{"compound": "α-cristobalite SiO2(101) with 4.9 single silanols per nm²", "system": "reaction O-Mn(iPr-amd)* + H2O + H2O → O-Mn(OH)* + HiPr-amd + H2O (co-reactant's ligand exchange; following O-H* + Mn(iPr-amd)2 → O-Mn(iPr-amd)* + HiPr-amd; the grafted Mn is bonded to one O and one OH of the surface; iPr-amd = N,N'-diisopropylacetamidinato), 1.63 nm² cell", "method": "r2SCAN+rVV10", "remark": "not checked against measurements", "E_ads of both co-adsorbed molecules before reaction (negative if bound) [eV]": -1.38, "E_rxn (separated products vs. separated reactants) [eV]": 0.68, "overall reaction energy at the best site found, separated reactants to separated products [eV]": 0.50, "reaction energy to the adsorbed product state, referenced to the separated reactants, before desorption [eV]": -1.49, "E_des (both gaseous products together) [eV]": 2.17}